Computed values

the gas-phase dissociative electron attachment e⁻ + InF2Br → InF2 + Br⁻ / ωB97M-V//ωB97X-D3(BJ) (remark: not checked against measurements) / thermodynamic threshold (T = 0 K) -0.16 eV
Hf0.25Zr0.75O2 (T phase, P42/nmc symmetry), stress-free, Zr24Hf8O64 SQS supercell, one configuration / r2SCAN+rVV10 / mass density ρ 7.207 g cm⁻³ / effective polar phonon wavenumber 195 cm⁻¹
V_OH defect (one H inside an O vacancy) in amorphous InGaZnO4 / HISS (remark: a learned potential made the glass; not checked against measurements; leaves out levels buried in the valence band; some of its traps are shallow in r2SCAN, and may ionise in a larger cell) / σ of the occupied KS defect level over sites, charge -1 0.52 eV
aqueous cleavage of the Si-F bond of SiF3-F by HO2⁻ (keeping its O-O bond), explicit solvation by 3 further H2O, 1 mol dm⁻³ etchant, associative mechanism as an alternative to the lowest route found / ωB97M-V/C-PCM//B3LYP-D4 (remark: this method missed its lab check; rough, as a constrained structure stands in for a saddle) / Gibbs free energy barrier at 25 °C (largest rise from the reactants or any preceding minimum) 72.8 kJ mol⁻¹
the gas-phase reaction Ta(CH3)3Cl2 → Ta(CH3)2Cl2 + CH3 / a collision-limit estimate on r2SCAN-D4//PBE0-D3(BJ) with Lindemann falloff (remark: not checked against measurements) / lg(k_upper / s⁻¹) at 300 °C, 100 Pa of N2 -2.5
vitreous SiO2, one N2 molecule, at the saddle point of the hop through one cell's limiting aperture, a ring window of 8 Si and 8 O atoms, centered 2.04 Å from the closest atom of the undeformed glass, nearest contact N–O 2.59 Å / r2SCAN+rVV10 (remark: a learned potential made the glass) / highest harmonic frequency from the guest-only partial Hessian 2490 cm⁻¹ / 2nd highest harmonic eigenfrequency of the guest with the glass immobilised 270 cm⁻¹ / 3rd largest harmonic wavenumber of the guest species with the host immobilized 230 cm⁻¹ / guest harm. vib. freq. (4th highest, glass fixed) 190 cm⁻¹ / guest harm. vib. freq. (5th highest, glass fixed) 160 cm⁻¹
amorphous In-Ga-Zn oxide (In:Ga:Zn = 1:1:2), Ga atom (bonded to 4 O; 3.90 Å from the defect) at interstitial H (charge -1; as H on metal; nearest metals Zn at 1.7 Å, In at 1.9 Å, Zn at 2.7 Å, Ga at 2.9 Å and Zn at 3.4 Å) / HSE06 on r2SCAN geometries (remark: such values missed their lab check; a learned potential made the glass; usually not the lowest form at this charge; includes a lasting rearrangement of the glass) / gallium-71 quadrupolar coupling C_Q 15.5 MHz
hydroxylated wurtzite ZnO(0001), with 5.6 bridging OH per nm², Zr atom (in Cl3Zr; bonded to 3 Cl, and to 2 O of the surface) of the adsorbed product of the step O-H* + ZrCl4 → O-ZrCl3* + HCl, coverage 0.92 per nm² / r2SCAN ΔSCF on r2SCAN+rVV10 geometries (remark: not checked against measurements; the slab has an unscreened polarization field; the product may have lower forms; less sure, as electrons probably drifted into a level that the hole pulls down; less sure for a transition metal in a compound) / zirconium 3d5/2 core-electron binding energy shift (ΔCEBE) from Zr bonded to 4 Cl in gaseous ZrCl4 -4.60 eV / screening contribution to the Zr 3d5/2 binding energy shift with respect to Zr bound to 4 Cl atoms in gaseous ZrCl4 -1.03 eV
silicon (Si), B on a lattice site neighboring N on a lattice site, charge -1, spin 1/2, about C3v symmetry, nucleus: Si with 4 Si at 2.36 to 2.38 Å, 3.78 Å from the atom with the most spin, mean of 6 alike / PBEsol on HSE06 geometries (remark: sensitive to the k-mesh) / ∫(ρ↑ − ρ↓) dV over the atom's Voronoi cell 0.011 electrons
amorphous In-Ga-Zn-O (In:Ga:Zn = 2:1:1), In atom (bonded to 5 O and 1 H; to 5 O without the defect; 1.82 Å from the defect) at an O vacancy holding one H (charge +1; as H on metal; the missing O was bonded to 1 In, 1 Ga and 2 Zn; nearest metals In at 1.9 Å, Zn at 2.0 Å, Zn at 2.1 Å, Ga at 2.2 Å and Ga at 3.6 Å) / r²SCAN (remark: not checked against measurements; a learned potential made the glass; without the cell's charged background, about 0.2 eV higher per unit of positive charge; with the core hole its sign may differ) / initial-state contribution to the In 1s binding energy shift from the average over In atoms in the defect-free film 0.24 eV / In 1s BE shift (initial state only, same atom, defective minus pristine) 0.22 eV
amorphous ternary oxide containing indium and gallium in a mole ratio of 3 to 1, In atom (bonded to 5 O; to 6 O without the defect; 2.45 Å from the defect) at an O vacancy (charge 0; the missing O was bonded to 3 In and 1 Ga; nearest metals Ga at 1.6 Å, In at 1.9 Å, In at 2.4 Å, In at 2.5 Å and In at 3.7 Å) / r²SCAN (remark: such values missed their lab check, which had only other elements; a learned potential made the glass) / ¹¹⁵In nuclear quadrupole coupling constant (C_Q) 297 MHz / electric field gradient asymmetry parameter 0.34
Zr3Al (space group Pm-3m) / LAK (remark: not checked against measurements) / spin-summed Fermi surface area 21.2 Å⁻² / vF (Fermi-surface average) 4.05 ×10⁵ m/s / N(EF) 0.701 states/(eV atom)
cleavage of hydrogen from surface-bound AlH3, with AlH2 and H both staying adsorbed, on θ-CuAl2(001) terminated by aluminum / RPBE//rev-vdW-DF2 (remark: this method puts whole depositions too far uphill) / ΔE_rxn (species adsorbed separately) 0.13 eV
cadmium telluride (CdTe) (space group F-43m, No. 216), (111)[11-2] shear loading, all other σij = 0 / r²SCAN (remark: on a k-mesh that may miss the band edges) / computed bandgap under a shear strain of 54.2% 0.00 eV / computed bandgap under a shear strain of 56% 0.00 eV
Si0.5Ge0.5(100)-(2×1), with one H on each dimer atom, etch step (*Ge)2(*GeH)SiF + HF(g) + H2O(g) → (*Ge)2SiF2 + *GeH2 + H2O(g) (HF breaking the Si-Ge dimer bond, with H2O as the proton's relay), at a site where one Si atom starts bonded to F at 1.61, Ge at 2.38, Ge at 2.39, Ge at 2.45 Å, 1.22 nm² cell / ωB97M-V//r2SCAN+rVV10 (remark: not checked against measurements; one random arrangement of the alloy) / E_ads of both molecules together before reaction (negative if bound) -0.84 eV / reaction energy at infinite separation of both reactants and products -1.52 eV / energy of the adsorbed products relative to the separated reactants, before desorption -1.73 eV / product desorption energy 0.22 eV
amorphous In-Ga-Zn-O (In:Ga:Zn = 1:3:6), In atom (with a share of the trapped electrons; neighbours O at 2.09, 2.13, 2.31 and 2.32 Å; nearest metal Zn at 2.60 Å; 4.65 Å from the defect) at interstitial H (charge -1; as a hydroxyl; nearest metals Zn at 2.4 Å, Zn at 2.5 Å, Zn at 2.6 Å, Ga at 2.6 Å and Zn at 3.0 Å) / r²SCAN (remark: such values missed their lab check, which had only other elements; a learned potential made the glass; metals trap two of the electrons, and in HSE06 such forms are almost never as stable as charge +1; includes a lasting rearrangement of the glass) / ¹¹⁵In nuclear quadrupole coupling constant (C_Q) -394 MHz / electric field gradient asymmetry parameter 0.04
Ru in place of one N atom in the top plane of the TiN(100) surface, relaxed Ru position: off-site / r2SCAN+rVV10 on rescaled rev-vdW-DF2 geometries (remark: the same calculation in rev-vdW-DF2 missed its lab check on pure metals) / substitution energy (Ru taken from solid Ru, N returned to gaseous NH3 minus 3/2 H2) 3.51 eV / segregation energy E_seg with respect to the same type of site at a depth of 4.3 Å (negative if this site is favoured) -4.22 eV
tungsten (W) (space group Im-3m, No. 229), Ti on W's site at the top of the slip by 1/2[11-1] on (112) / r²SCAN (remark: not checked against measurements) / E_seg at the site nearest the fault plane, negative for binding 0.050 eV
initially bare Cu(110), after adsorbing 22.3 F per nm², reaction HF(g) → F(surface) + 1/2 H2(g), 0.72 nm² cell / rev-vdW-DF2//r2SCAN+rVV10 (remark: r2SCAN+rVV10 missed its lab check; a rebuilt layer, which a real surface needn't reach) / avg. reaction energy, zero to current coverage 0.15 eV
In-O bond-breaking reaction in aqueous etching of In silicate by the F⁻ ion (cluster model In(OH)2(H2O)-OSi(OH)3), with 3 extra explicit water molecules and 1 M etchant, route where the new group first attaches to the metal / PBE0-D3(BJ)/SMD//B3LYP-D4 (remark: this method missed its lab check; includes the metal's uptake of water; the metal may hold too few waters; forms with a further bridge, which can be much lower, were left out) / relative free energy of the product complex (PC) at 25 °C, with the sum of the isolated reactants set to zero -14.5 kJ mol⁻¹
an O vacancy holding one H in amorphous In-Ga-Zn oxide (In:Ga:Zn = 2:1:2), mean over sites / r²SCAN (remark: a learned potential made the glass; not checked against measurements) / vacancy-filling energy per H relative to H2 gas, with charge 0 empty and +1 filled and the Fermi energy at the conduction-band minimum (negative if favorable) -0.77 eV / vacancy-filling energy per H relative to H2 gas, with charge +2 empty and +1 filled and the Fermi energy at the conduction-band minimum (negative if favorable) -0.43 eV
amorphous In-Ga-Zn-O (In:Ga:Zn = 3:1:2), O atom (neighbours Zn at 1.99 Å (which has 5 O), In at 2.06 Å (5 O), In at 2.19 Å (6 O); 2.74 Å from the defect) at interstitial H (charge -1; as H on metal; nearest metals Ga at 1.6 Å, In at 2.2 Å, Zn at 3.2 Å, Zn at 3.3 Å and Zn at 3.3 Å) / r²SCAN (remark: not checked against measurements; a learned potential made the glass; usually not the lowest form at this charge; without the cell's charged background, about 0.2 eV higher per unit of positive charge; with the core hole its sign may differ) / initial-state contribution to the O 1s binding energy shift from the average over O atoms in the defect-free film -0.60 eV / O 1s BE shift (initial state only, same atom, defective minus pristine) -0.53 eV
AlH(CH3)F* → AlHF* + CH3* on Al-terminated Al3Ta(110) / harmonic transition-state theory on RPBE//rev-vdW-DF2 / log10 k_fwd (s⁻¹) at 200 °C 3.4 / log10 k_fwd (s⁻¹) at 300 °C 5.1 / log10 k_fwd (s⁻¹) at 400 °C 6.3 / log10 of the reverse rate constant in s⁻¹ at 300 °C, per site at unit coverages 10.5 / reactive sticking coefficient at 300 °C (log10) -0.8
amorphous MgAl2O4 with one added Al atom, total charge 0, sample mean over the set of cells / r²SCAN (remark: a learned potential made the glass; charge or spin leaves the guest in some cells) / Bader charge on the aluminum (Al) atom at the migration transition state 1.11 e / total magnetic moment at the transition state of migration 1 μ_B / nearest-neighbor distance of Al at the transition state of migration 1.78 angstrom / strain energy of the glass at the transition state of migration 5.29 eV
(111)-oriented SrTiO3/CaTiO3 perovskite superlattice, alternating 1 and 3 cation planes, zero stress, space group P21 / GGA-PBEsol (remark: not checked against measurements) / lowest zone-centre optical mode frequency (40-atom cell, LO–TO splitting neglected) 59 cm⁻¹ / highest Γ-point optical phonon frequency (40-atom cell, without LO-TO splitting) 803 cm⁻¹
elementary step SiHBr3* + * → SiHBr2* + Br* on C54-TiSi2(111) with Si termination / optB88-vdW//rev-vdW-DF2 (remark: not checked against measurements) / ΔE_rxn (species adsorbed separately) -0.71 eV
c-CeO2(110) (fluorite, Fm-3m, free-standing slab, 5 cation layers), uncovered surfaces / r2SCAN+rVV10 (remark: not checked against measurements) / average bond length d_avg of surface O coordinated to 3 metal atoms 2.31 angstrom / average Bader charge on surface O atoms bonded to 3 cations -1.16 e
unpassivated clean GaAs(110) surface, reaction Zn(CH3)2(g) → ZnCH3* + CH3* (dissociative adsorption; ZnCH3 goes to the As atom and CH3 to the Ga atom) at two top atoms that surface each other across a trough (bare Ga and bare As), 1.35 nm² surface cell / RPBE//r2SCAN+rVV10 (remark: r2SCAN+rVV10 missed its lab check on barriers) / activation barrier relative to the adsorbed state 0.09 eV / TS energy vs. separated reactants 0.33 eV / reverse activation barrier Ea(rev) 0.30 eV / energetic span of the reaction path (largest rise from any state to a later one) 0.33 eV
amorphous In-Ga-Zn-O (In:Ga:Zn = 4:2:3), metal with a share of the trapped electrons at interstitial H (charge -1; with two electrons trapped on metals) / HSE06 on r2SCAN geometries (remark: such values missed their lab check; a learned potential made the glass; some sites include a lasting rearrangement of the glass; most sites are probably less stable than at charge +1) / site-averaged magnitude of the ⁷¹Ga NMR quadrupolar coupling C_Q (4 such Ga sites) 18.8 MHz / min abs(C_Q) of ⁷¹Ga for 4 sites with Ga as that atom 7.6 MHz / max abs(C_Q) of ⁷¹Ga for 4 sites with Ga as that atom 29.6 MHz / 1σ scatter in the magnitude of C_Q(⁷¹Ga) over 4 sites occupied by Ga 9.1 MHz
gas-phase reaction Cu(OMe) → CuH + HCHO / ωB97M(2)//PBE0-D3(BJ) (remark: not checked against measurements) / enthalpy change of the reaction at 298 K 73.7 kJ mol⁻¹
hydroxylated α-Al2O3(0001) (15.3 bridging OH/nm²), ordered monolayer of the aminosilane C6H17NSi (O-H* + R-SiMe2(NMe2) → O-SiMe2R* + HNMe2, R = ethyl) / r2SCAN+rVV10 on rev-vdW-DF2 geometries (remark: not checked against measurements; a small difference, which magnifies errors) / reaction energy per additional molecule as coverage goes from 2.04 to 2.56 nm⁻² (negative if favourable) -0.7 eV / reaction energy per additional molecule as coverage goes from 2.56 to 3.41 nm⁻² (negative if favourable) 2.4 eV
rutile TiO2 with 1 Ca for Ti and 1 O vacancy in 8 formula units, lowest arrangement found, stress-free, space group Cm, the ideal rutile cell's axes a ≤ b, single domain at 0 K and fixed strain / LDA (remark: the same calculation in r2SCAN+rVV10 missed its lab check; undoped rutile TiO2 comes out much too soft) / dielectric constant along c between fields of ±1 MV/cm 34.3 / P(1 MV/cm) − P(0) along c in the stiffer sense 2.94 μC/cm² / dielectric energy density at 1 MV/cm along the stiffer of the ±c directions 1.47 J/cm³ / change in c-axis polarization on applying 1 MV/cm along c with the softer polarity 2.95 μC/cm² / capacitive energy density at a c-axis field of 1 MV/cm (dielectrically softer polarity) 1.48 J/cm³